Simulation summary

| crystal | case | functional | remark | result |
|---|---|---|---|---|
| orthorhombic perovskite samarium scandate | - | r²SCAN+rVV10 with PBEsol's Born charges and ε∞ | - | static relative permittivity (at 0 K) 24.0 |
| substitutional fluorine impurity (F_O) in an amorphous oxide of In and Zn in the atomic ratio 1:1 | oxygen position formerly bound to zinc (1.96 Å) and indium (2.02, 2.14 Å), electron chemical potential at the CBM, atomic references ½F$_{2}$ and ½O$_{2}$ | r2SCAN | a learned potential made the glass; not checked against measurements; one site in one model | formation energy at charge +1 -1.60 eV |
| Si(100)-(2×1):Cl with one Cl on each dimer atom | etch step (*Ge)2(*GeCl)SiCl + HCl(g) → (*Ge)2SiCl2 + *GeHCl (HCl breaking the Si-Ge dimer bond; Ge in place of three of the site's Si neighbours), A = 1.18 nm² per surface cell | RPBE//r²SCAN+rVV10 | r2SCAN+rVV10 missed its lab check on barriers | activation energy E$_{a}$, referenced to the adsorbed state 2.30 eV; energy of the transition state relative to the isolated reactants 2.32 eV; reverse barrier 1.34 eV |
| amorphous Si$_{3}$N$_{4}$ surface with 4.3 NH$_{2}$ and 4.3 NH groups per nm² | Si atom (bonded to 3 Cl and Si) of intact adsorbed Si2Cl6, surface coverage 0.86 nm⁻² | PBEsol ΔSCF on r²SCAN+rVV10 geometries | not checked against measurements; one small patch, and a learned potential made the glass; the surface is metastable, as it has a lower form | Si 2p3/2 XPS chemical shift referenced to the Si atom bonded to Si and 3 Cl in the free Si$_{2}$Cl$_{6}$ molecule -2.57 eV |